At the DFT (r2SCAN) level, V_C near the interface of SiO₂ on the polar faces of 4H-SiC, model 3 (SiO₂ on silicon-face (0001) 4H-SiC, site in the SiC 6.4 Å away from interface 1, with 4 nearest-neighbour Si) (remark: one site in one model; the same calculation in HSE06 missed its lab check) shows a trap energy ET − EV for the +2/+1 transition, with EV of 4H-SiC of 1.11 eV, a trap energy ET − EV for the +1/0 transition, with EV of 4H-SiC of 1.33 eV, a trap energy ET − EV for the 0/-1 transition, with EV of 4H-SiC of 2.25 eV and a trap energy ET − EV for the -1/-2 transition, with EV of 4H-SiC of 2.41 eV.